First-principles data

NbWSe3Te [P3m1]; r²SCAN+SOC (remark: doubtful: the average over energy may be far from the value at the Fermi level itself, and can even change the other way); density of states within about 0.4 eV of the Fermi level: 0.432 states/eV per atom
TaMoS2Se2 [P-6m2]; r²SCAN (remark: doubtful); density of states within about 0.4 eV of the Fermi level: 0.374 states/eV per atom